Calculated properties

We ran HSE06 on r2SCAN geometries on Si_C at the extrinsic Frank partial in cubic C in Fd-3m (Burgers vector 1/3⟨111⟩, line along ⟨110⟩, fault plane (111), core structure: 5/7 ring, with every atom fourfold, one defect per 10.1 Å of line) (remark: the same calculation in r2SCAN missed its lab check in Si) and found that its dislocation binding energy for a Fermi level 0.15 eV above the valence band maximum, positive if attractive is 3.41 eV and its dislocation binding energy for a Fermi level 4.24 eV above the valence band maximum, positive if attractive is 3.41 eV.
When S_C at the C core of the 30° Shockley partial dislocation in cubic SiC in F-43m (Burgers vector 1/6⟨112⟩, line along ⟨110⟩, glide plane (111), core structure: glide set, with its core atoms paired along the line, one defect per 12.3 Å of line) is calculated with HSE06 on r2SCAN geometries (remark: the same calculation in r2SCAN missed its lab check in Si), the dislocation binding energy for a Fermi level 0.53 eV above the valence band maximum, positive if attractive is 0.79 eV and the dislocation binding energy for a Fermi level 2.23 eV above the valence band maximum, positive if attractive is 3.04 eV.
We ran r2SCAN on interstitial Be at the threading screw (c-type) dislocation in AlN in P63mc (Burgers vector [0001], line along [0001], lowest core structure found, one defect per 10.0 Å of line) (remark: this method missed its lab check in Si; the core shifts or is rebuilt, so it depends on the defects' spacing) and found that its dislocation binding energy for a Fermi level 1.18 eV above the valence band maximum, positive if attractive is 3.96 eV and its dislocation binding energy for a Fermi level 3.33 eV above the valence band maximum, positive if attractive is 7.26 eV.
When Cu_In at the P core of the 30° Shockley partial dislocation in cubic InP in F-43m (Burgers vector 1/6⟨112⟩, line along ⟨110⟩, glide plane (111), core structure: glide set, with its core atoms paired along the line, one defect per 16.7 Å of line) is calculated with r2SCAN (remark: this method missed its lab check in Si; includes the potential of a charged line, which depends on the cell), the defect–dislocation interaction energy at EF = Eg/2 above the VBM, attraction counted as positive, charge -1 at the core and -2 in bulk is 0.56 eV, the binding energy to the dislocation in charge state -1 (positive = attractive) is 0.57 eV and the binding energy to the dislocation in charge state -2 (positive = attractive) is 0.38 eV.
When perfect 60° dislocation with an interstitial Ga at its core, in cubic Si in Fd-3m (Burgers vector 1/2⟨110⟩, line along ⟨110⟩, glide plane (111), core structure: glide set, with a 5/7 ring and its core atoms paired along the line, one defect per 15.4 Å of line) is calculated with r2SCAN (remark: this method missed its lab check; the clean dislocation would itself be charged), the binding energy to the dislocation in charge state +1 (positive = attractive) is 1.67 eV.
When interstitial H at the threading edge (a-type) dislocation in GaN in P63mc (Burgers vector 1/3⟨11-20⟩, line along [0001], glide plane (1-100), core structure: 8 ring, one defect per 10.4 Å of line) is calculated with r2SCAN (remark: this method missed its lab check in Si; the clean core has a lower form, which was corrected for; the core shifts or is rebuilt, so it depends on the defects' spacing), the binding energy to the dislocation in charge state +1 (positive = attractive) is 2.57 eV and the binding energy to the dislocation in charge state -1 (positive = attractive) is 3.95 eV.
When N on an interstitial site at the 1/2⟨111⟩ dislocation of screw character in cubic Ta in Im-3m (Burgers vector b = 1/2⟨111⟩, ξ = ⟨111⟩, linear defect density of 1 per 8.5 Å) is calculated with RPBE on PBEsol geometries (remark: the same calculation in r2SCAN missed its lab check), the Eb to the dislocation, positive if attractive is 0.34 eV.
We ran HSE06 on r2SCAN geometries on Be_i at the 30° Sb-core Shockley partial in cubic GaSb in F-43m (Burgers vector 1/6⟨112⟩, line along ⟨110⟩, glide plane (111), core structure: glide set, with its core atoms paired along the line, one defect per 17.3 Å of line) (remark: the same calculation in r2SCAN missed its lab check in Si; an electronic state is unsure) and found that its dislocation binding energy for a Fermi level 0.1 eV above the valence band maximum, positive if attractive is 0.72 eV and its dislocation binding energy for a Fermi level 0.65 eV above the valence band maximum, positive if attractive is 0.84 eV.
We ran RPBE on PBEsol geometries on Nb on Pt's site at the 1/2⟨110⟩ 60° dislocation in Pt in Fm-3m (Burgers vector 1/2⟨110⟩, line along ⟨110⟩, glide plane (111), one defect per 8.3 Å of line) (remark: the same calculation in r2SCAN missed its lab check in other metals) and found that its Eb to the dislocation, positive if attractive is 0.07 eV.
We ran r2SCAN on interstitial H at the As core of the Lomer edge dislocation in GaAs in F-43m (Burgers vector 1/2⟨110⟩, line along ⟨110⟩, glide plane (001), core structure: 5/7 ring, one defect per 16.0 Å of line) (remark: this method missed its lab check in Si; may be much too strong, as the cell's other dislocations add to the shear; includes the potential of a charged line, which depends on the cell; the crystal between the cell's cores is strongly sheared) and found that its dislocation binding energy for a Fermi level 0.24 eV above the valence band maximum, positive if attractive is 0.51 eV and its dislocation binding energy for a Fermi level 0.37 eV above the valence band maximum, positive if attractive is 0.77 eV.